DFT results

We ran DFT (PBEsol) on MgPbS2 in Pmmn and found that its distance from S to its farthest first-shell neighbor is 3.044 angstrom.
We ran r²SCAN+rVV10 on TiNbRu4Al2 in Pmm2 (remark: doubtful: it includes the strain energy of another functional's geometry) and found that its formation energy per atom is -0.44 eV atom⁻¹.
We ran DFT-LDA on NbSnTe4 in P3m1 and found that its mean density of states in a window of roughly ±0.2 eV centred on EF is 0.846 states/eV per atom.
When tetragonal barium titanate in P4mm (under biaxial strain of -3.6% in the (001) plane) is calculated with DFT (PBEsol), the calculated minimum direct band gap is 2.703 eV. In experiments on unstrained BaTiO3 (P4mm), the smallest direct gap is 3.05 eV (298 K, optical absorption).
When ZrSeTe in P3m1 is calculated with PBE+D3(BJ), the mean atomic volume is 26.5 Å^3/atom.
We ran DFT-LDA on zinc blende gallium nitride in F-43m (uniaxial strain ∥ [001]: +2.4%, transverse dimensions constant) and found that its energy difference ΔE with respect to the unstrained lattice is 5.663 meV atom⁻¹ and its longitudinal stress in uniaxial tension (+) or compression (−) is 6.684 GPa.
We ran PBE+D3(BJ) on AsSbCl3I3 in P3 and found that its total (electronic + ionic) dielectric constant is 12.9.
When Ca3AsSb in Pmm2 (under biaxial strain of +2% in the (001) plane) is calculated with PET-OMAD-S (machine-learned potential), the mean atomic volume is 36.1 Å^3/atom.